* PdCuSn2 (R3): TPSS DOS within ~0.4 eV of EF 0.390 states/eV per atom